Computed values

rhombohedral iron(III) fluoride (R-3c, #167); r2SCAN+U; density ρ: 3.65 g/cc; formation energy ΔEcp relative to the most competing phases: -275 meV per atom [measured: density 3.52 g/cm³ (293 K)]
rhombohedral indium fluoride (InF3) (R-3c, #167); r2SCAN+rVV10; density ρ: 5.11 g/cc; formation energy ΔEcp relative to the most competing phases: 9 meV per atom; atomisation energy per atom: 4.16 eV atom⁻¹ [measured: density 4.39 g/cm³ (hexagonal, 298 K), cohesive energy 4.31 eV per atom (heats of formation)]
trigonal bismuth(III) oxide (Bi2O3) (P-3m1, #164); r2SCAN; density ρ: 10.10 g/cc; atomisation energy per atom: 3.80 eV atom⁻¹ [measured: Bi2O3 (P21/c): cohesive energy 3.61 eV per atom (heats of formation); Bi2O3 (bismite, P21/c): density 9 g/cm³]
orthorhombic BaBiLi (Pnma, #62); r2SCAN+rVV10; density ρ: 6.12 g/cc; formation energy ΔEcp relative to the most competing phases: -68 meV per atom; atomisation energy per atom: 3.16 eV atom⁻¹